First-principles data

a tetragonal ordered Ag2Te0.5Se2.5(110) slab in I4/m (18.5 Å film) was studied in r2SCAN, where its work function equals 5.0 eV. an orthorhombic Cu2GeSSe2(010) slab in Imm2 (11.5 Å film) was studied in BLYP, where its work function equals 4.6 eV. Within WC, a MnP-type PtGe(110) slab (7.8 Å film) is found to have a work function of 4.7 eV. Within HSE06, a monoclinic Au2Ag3Zn6(100) slab in C2/m (12.5 Å film) is found to have a work function of 4.4 eV.